When an Ag substitutional on Cu in CuGa2V in P4/mmm, no. 123 (1-in-8 replacement) is calculated with r²SCAN, the substitution energy E_sub is 0.85 eV.
When a S substitutional on Se (site 3 of 7) in Mo3Se7TeTi in P1, no. 1 (1-in-14 replacement) is calculated with r2SCAN+D3(BJ), the average DOS within approximately ±0.4 eV of the Fermi level is 0.343 states/eV per atom.
We ran r²SCAN on a Pt substitutional on Fe (site 4 of 4) in Co5Fe7Ni2 in P4/mmm, no. 123 (dopant: Pt, 7.14%) and found that its average DOS within approximately ±0.4 eV of the Fermi level is 0.571 states/eV per atom, its spin polarization around the Fermi energy is -53.54 %, its total spin moment per cell is 60.92 μ_B and its highest spin magnetic moment among all atomic sites is 3.359 μ_B.
We ran PBEsol on a neutral Te vacancy (site 1 of 3) in Cd4STe3 in R3m (32-atom cell, from the pure elements) and found that its formation energy E_f is 2.58 eV.
When Al8Co3Pt2Ru3 in I4/mmm, no. 139 is calculated with PET-OMat-S (machine-learned potential), the cell volume per atom is 13.1 A^3/atom.
When the (001) NaCl-type yttrium antimonide surface (film thickness 12.2 Å) is calculated with PET-OMat-S (machine-learned potential), the surface energy is 0.52 J/m^2.
When a Sr substitutional on La in LaNaO8S2 in P-1, no. 2 (1-in-4 replacement) is calculated with SevenNet-0 (machine-learned potential), the substitution energy E_sub is 2.76 eV.
When I substituting for Te in a sheet of GeTiTe3 (1 in 24) is calculated with r²SCAN (remark: doubtful: the cells may be in different spin or electronic states, so their differences needn't come from the stated change), the unit cell dimension a is 6.940 Å and the change in the in-plane area per atom is -0.502 %.
We ran HSE06 on a Ba substitutional on Cs in At3CaCs in P63/mmc, no. 194 (1-in-6 replacement) (remark: doubtful) and found that its total spin moment per cell is 1 μ_B.
When a P substitutional on Se in stannite copper cadmium tin selenide (1-in-16 replacement) is calculated with r²SCAN, the substitution energy E_sub is 0.98 eV.
In experiments on SiO2 (α-quartz), the formation enthalpy is -910.7 kJ/mol (298 K, assessed for consistency with phase equilibria). We ran r²SCAN on silica (SiO2) in Ibam, no. 72 and found that its formation energy from the elements is -3.05 eV atom⁻¹.
We ran PBEsol on a neutral Nb-on-Be antisite (12-fold site) in Be12Nb in I4/mmm, no. 139 (periodic cell with 52 atoms) and found that its average DOS within approximately ±0.4 eV of the Fermi level is 0.208 states/eV per atom.
We ran PBEsol on a (010) thin film of Ca3Pd (~10 Å thick, outermost Ca replaced by Sr) and found that its average nearest-neighbour interatomic distance is 2.938 Å, its thickness d from the bottommost to the topmost atom is 8.565 Å and its separation between a replacement atom and the closest atom in the rest of the thin film is 3.047 Å.
Experimentally, Ga0.2Al0.8Sb (alloy, F-43m) has a band gap of 1.49 eV (300 K, cast ingot, p-type 8.6e17 to 2.8e18 cm-3, optical). When a neutral Cu interstitial in ordered Ga0.2Al0.8Sb in I-4, no. 82 (periodic cell with 30 atoms) is calculated with vdW-DF-cx, the computed width of the largest electronic gap close to EF is 0.557 eV and the computed E_LUMO − E_HOMO is 0.000 eV.
We ran PBEsol on Ga4Mn5V in P4/mmm, no. 123 (remark: without LO-TO splitting) and found that its highest Γ-point phonon frequency is 296 cm⁻¹.
We ran r²SCAN on a (111) film of Mn3Sb (about 9 Å thick, with Rh for the outermost Mn) and found that its net magnetic moment μ is 1.20 μB/atom.
When Co3Pd in I4/mmm, no. 139 is calculated with r2SCAN+rVV10, the net magnetic moment μ is 1.53 μB/atom.
When a neutral native vanadium interstitial in Bi2Hf3VZr3 in P31m, no. 157 (periodic cell with 27 atoms) is calculated with r²SCAN, the largest displacement of a host atom is 0.522 Å.
When AuCo2Sc4 in R-3m, no. 166 is calculated with PET-OMat-S (machine-learned potential) (remark: without LO-TO splitting), the highest Γ-point phonon frequency is 258 cm⁻¹.
We ran r²SCAN on a Ti substitutional on vanadium in Ag2AsO6V in P-1, no. 2 (1-in-4 replacement) and found that its total spin moment per cell is 1 μ_B and its highest spin magnetic moment among all atomic sites is 0.175 μ_B.
We ran PET-MAD-S 1.6 (machine-learned potential) on an In substitutional on Hg in ordered Cd0.6Hg0.4S0.6Se0.4 in C2, no. 5 (1-in-6 replacement) and found that its substitution energy E_sub is -1.06 eV.
When the (101) GeZr2 surface in I4/mcm, no. 140 (film thickness 10.4 Å) is calculated with HSE06, the computed band gap Eg is 0.00 eV.
We ran HISS on P4PdSr3 in Immm, no. 71 (remark: doubtful) and found that its computed band gap Eg is 0.33 eV.
When C3W4 in R-3m, no. 166 is calculated with PBEsol, the average DOS within approximately ±0.2 eV of the Fermi level is 0.481 states/eV per atom, the Hill shear modulus is 155.1 GPa, the Hill Young's modulus EH is 407.5 GPa, the C11 is 577.9 GPa, the C12 is 236.6 GPa and the C13 is 270.5 GPa.